First-principles data

According to r²SCAN+rVV10, OH adsorbed on Si(100)-(2×1), with one OH and one H on each dimer, and every OH on the same side of the row (undissociated, 0.85 molecules/nm²) (remark: at best metastable, as a reacted form is lower in r2SCAN+rVV10; a bond of the surface opens; some Bader basins are ill defined) has a net Bader charge on the adsorbate of -0.84 e.

At the hybrid DFT (HSE06) level, the oxygen vacancy in A-lanthana (charge -1, spin 1/2, on the O site with 6 La at a mean 2.73 Å, about C3v symmetry, nucleus: La with 6 O at 2.34 to 2.73 Å, 6.13 Å from the atom with the most spin, mean of 3 alike) (remark: hardly checked against measurements for such a metal; this charge is never the stable one; the defect's images may have set the spin's place; the orbital term is left out, and may be large; the isotropic part lacks core polarization) shows a principal ¹³⁹La hyperfine value (smallest in size) of -6.35 MHz, a principal ¹³⁹La hyperfine value (middle in size) of -6.78 MHz and a principal ¹³⁹La hyperfine value (largest in size) of -8.75 MHz.

At the hybrid DFT (HSE06) level, a pair made of substitutional nitrogen on the oxygen site and the oxygen vacancy in hafnium silicate [I4₁/amd, tetragonal] (charge +2, spin 1/2, about Cs symmetry, nucleus: Si with 3 O at 1.63 Å and 1 N at 1.77 Å, 1.77 Å from the atom with the most spin) (remark: the isotropic part lacks core polarization) shows an isotropic ²⁹Si hyperfine coupling a of 31.5 MHz and an axial ²⁹Si hyperfine coupling b (A∥ = a + 2b) of 0.96 MHz.

At the rev-vdW-DF2 level, CF₃/Rh(211) shows a shortest bond from adsorbate C to surface Rh of 2.02 Å and a longest F-C bond length within the adsorbate of 1.43 Å.